| Crystal | System | Functional | Central atom–ligand distance d(Cr–F) [Å] | Angle subtended at Cr by two F atoms [degrees] |
|---|---|---|---|---|
| gaseous CrF2⁻ | sextet, anion of: chromium difluoride | ωB97X-D3(BJ) | 1.923 | 180 |